DFT results

When LaZnSb2 [P4/nmm] is calculated with r²SCAN, the formation energy is -0.76 eV atom⁻¹.
When Na3TeF [Pm-3m] is calculated with HSE06+D3, the formation energy is -1.85 eV atom⁻¹.
When Sr3Tl5 intermetallic [Cmcm] is calculated with r²SCAN, the formation energy is -0.44 eV atom⁻¹.
We ran r²SCAN+rVV10 on InPS4 [Pc] and found that its formation energy is -0.48 eV atom⁻¹.
When NH4CuCl2 [I-4] is calculated with r²SCAN+D4, the formation energy is -0.66 eV atom⁻¹.
We ran r²SCAN+rVV10 on Sr2AuBi intermetallic [I4/mmm] and found that its formation energy is -0.94 eV atom⁻¹.
We ran HSE on the barium lead fluoride BaPb2F6 [Immm] and found that its formation energy is -2.94 eV atom⁻¹.
When LiAg3 intermetallic [P6_3/mmc] is calculated with r²SCAN, the formation energy is -0.11 eV atom⁻¹.
We ran r²SCAN on LiPHF5 [P4/n] and found that its formation energy is -2.50 eV atom⁻¹.
We ran HSE on PbTaF7 [P21/m] and found that its formation energy is -3.10 eV atom⁻¹.
When SrMg4Sn3 intermetallic [P4/mmm] is calculated with r²SCAN, the formation energy is -0.41 eV atom⁻¹.
When the thallium bismuth zirconium chloride TlBiZr2Cl4 [P-6m2] is calculated with r²SCAN+rVV10, the formation energy is -1.38 eV atom⁻¹.
We ran GGA-PBEsol on LaScCd2In2 intermetallic [P3m1] and found that its formation energy is -0.44 eV atom⁻¹.
When the lithium mercury zinc antimonide Li2HgZnSb2 [P-4m2] is calculated with HSE, the formation energy is -0.40 eV atom⁻¹.
We ran r²SCAN+rVV10 on Pb2Sn2S3I2 [P-3m1] and found that its formation energy is -0.56 eV atom⁻¹.
When ThMgAsN [P4/nmm] is calculated with r²SCAN, the formation energy is -1.49 eV atom⁻¹.
When Zr4CON2 [I4/mmm] is calculated with r²SCAN, the formation energy is -1.93 eV atom⁻¹.
When the gallium sulfide Ga2S3 [R3m] is calculated with r²SCAN+rVV10, the formation energy is -0.76 eV atom⁻¹. When Ga2S3 (Cc) is measured, the formation enthalpy is -516.3 kJ/mol (298 K).
When Ti3Cr3BP2 [P-62m] is calculated with r²SCAN, the formation energy is -0.82 eV atom⁻¹.
We ran r²SCAN on the potassium lithium niobium oxide K2LiNbO4 [I-4] and found that its formation energy is -2.44 eV atom⁻¹.
We ran r²SCAN on the yttrium silver selenide YAgSe2 [P2_12_12_1] and found that its formation energy is -1.43 eV atom⁻¹.
When HgPo [P6_3/mmc] is calculated with r²SCAN+rVV10, the formation energy is 0.05 eV atom⁻¹.
When RbAlTe2 [I4/mcm] is calculated with r²SCAN+rVV10, the formation energy is -0.96 eV atom⁻¹.
We ran r²SCAN on the lead tin oxide PbSnO3 [R3c] and found that its formation energy is -1.58 eV atom⁻¹.